Computed values

LDA run on PbZn₃TeSeS₂ (space group #6) finished: volume per atom = 23.5 A^3/atom